First-principles data

r2SCAN+rVV10 run on GaP (110) surface, no adsorbates, etch step CF3I(g) → CF2 (on 1 Ga) + F (on 1 Ga) + I (on 1 P) (CF3I breaking its C-I bond), 1.25 nm^2 surface supercell finished: qTS(C) of the reacting atom (Bader) = 1.47 e, qTS(I) of the reacting atom (Bader) = 0.04 e
r2SCAN+rVV10 run on α-cristobalite SiO2(101) slab terminated by 4.9 single Si–OH groups per nm² of surface, etch step (*CH2)SiF3 + HF(g) + H2O(g) → *CH3 + H2O(g) + SiF4(g) (HF breaking the last Si-C back bond, with H2O as the proton's relay), supercell cross-section 1.63 nm² (remark: charges from the smooth valence density) finished: atoms-in-molecules charge on the reacting carbon atom in the transition structure = -1.37 e, atoms-in-molecules charge on the reacting silicon atom in the transition structure = 3.23 e, atoms-in-molecules charge on the reacting fluorine atom in the transition structure = -0.85 e, atoms-in-molecules charge on the reacting oxygen atom in the transition structure = -1.25 e